Simulation summary

With r2SCAN, we obtain for Fe7InN2 (space group P4/mmm) (remark: doubtful) a density of states within about 0.2 eV of the Fermi level of 0.701 states/eV per atom.
With PET-OMat-S (machine-learned potential), we obtain for body-centered cubic tungsten (-0.75% uniaxial strain along [111]) an energy relative to the unstrained cell of 1.012 meV/atom and a uniaxial stress, positive in tension of -2.746 GPa.
Calculations on Mg3HgTeSe3 (space group Ima2) with SCAN yield a calculated band gap of 1.3 eV.
Calculations on ZrTeClI (space group R3m) with r2SCAN+D3(BJ) yield a formation energy of -1.1 eV/atom.
With PBEsol, we obtain for CsCl-type ZnY a density of states within about 0.2 eV of the Fermi level of 1.141 states/eV per atom and a mean Fermi velocity of 2.914 10⁵ m/s.
Calculations on Ti5VC2 (space group Pm) with PET-OMat-S (machine-learned potential) yield a lowest optical phonon at the zone centre (negative if imaginary) of 72.95 cm⁻¹.
With r2SCAN, we obtain for Sc8Fe2InGa5 (space group I4/mmm) a formation energy of -0.5 eV/atom.
Calculations on SrMgZn2Ga2 (space group P-3m1) with PET-OMat-S (machine-learned potential) yield a volume of 21 Å³/atom.
Calculations on Cr3FeCo4 (space group P2/m) with PBEsol yield a formation energy of 0.0 eV/atom.
Calculations on NiCo2Ge2 (space group Pmma) with PET-OMat-S (machine-learned potential) yield a formation energy of -0.2 eV/atom.
With PET-OMAD-S (machine-learned potential), we obtain for CdZn4Te5 (space group R-3m) a bulk modulus of 56 GPa.
With LDA, we obtain for alpha-germanium monosulfide (remark: doubtful: it relaxed to a cell whose proportions differ from the given one's by over 8%) an electron effective mass of 0.19 m_e.